DFT results

Ba3Al2Si2 [Immm]; r2SCAN+rVV10; net spin moment 0.00 μB/atom
Mg2ZnCl6 [I-42d]; r²SCAN; net spin moment 0.00 μB/atom
BiHgZnO3 [P2/m]; r2SCAN+rVV10; net spin moment 0.00 μB/atom
Na2S [P63/mmc]; r²SCAN; net spin moment 0.00 μB/atom
CdCrO4 [Cmcm]; r2SCAN+rVV10; net spin moment 0.00 μB/atom
SmCo2Ni2Sb [Cmmm]; r²SCAN (remark: 4f moments left out); net spin moment 0.78 μB/atom
NbNiGe [Pnma]; r²SCAN; net spin moment 0.00 μB/atom
CsAu3Sn4 [P-3m1]; GGA-PBE; net spin moment 0.00 μB/atom
RaSrSn2O6 [Fm-3m]; r²SCAN; net spin moment 0.00 μB/atom
Ba3YTe2Se3 [P63/mcm]; r2SCAN+rVV10; net spin moment 0.00 μB/atom
NaYTe2 [R-3m]; r2SCAN+rVV10; net spin moment 0.00 μB/atom
Heusler YbPd2Pb; r2SCAN+rVV10 (remark: the magnetic order is undecided); net spin moment 0.10 μB/atom
BaAcGaO4 [I4mm]; r²SCAN; net spin moment 0.00 μB/atom
PdAuGa2 [P21]; GGA-PBE; net spin moment 0.00 μB/atom
Bi4Si9O24 [P-6]; r²SCAN; net spin moment 0.00 μB/atom
Pd2Pb2Ge [I4/mmm]; r2SCAN+rVV10; net spin moment 0.00 μB/atom
marcasite-type FeP2; r²SCAN; net spin moment 0.00 μB/atom
CsNa2BO3 [Pmmn]; r²SCAN; net spin moment 0.00 μB/atom
Co3Se8 [R-3]; r²SCAN; net spin moment 0.09 μB/atom
OsIr [Pmma]; r²SCAN; net spin moment 0.00 μB/atom
ScPd2Hg [Fm-3m]; r2SCAN+rVV10; net spin moment 0.00 μB/atom
TcPd9As [Pmmm]; r²SCAN; net spin moment 0.00 μB/atom
Mn3InC [Pm-3m]; r²SCAN (remark: the magnetic order is undecided); net spin moment 0.00 μB/atom
AlOF [Pmmn]; r2SCAN+D4; net spin moment 0.00 μB/atom